DFT results

According to r2SCAN+rVV10, a (110)-oriented orthorhombic V2Cr2GaSe8 surface (space group Imm2, orthorhombic) (15.1 Å slab) has an ionization potential of 5.41 eV.

According to TM, the (100) surface of CaPtH4 (space group Immm) (5.8 Å film) (remark: doubtful: it includes the strain energy of another functional's geometry) has a surface energy σ of 0.80 J/m².

According to MACE-MPA-0 (machine-learned potential), orthorhombic Mo2CoRh5 (space group Amm2, orthorhombic) has a volume of 13.9 A^3/atom.

At the HSE06 level, a (001)-oriented monoclinic Y4CTe2 surface (space group C2/m, monoclinic) (21.8 Å slab) shows a workfunction of 2.69 eV.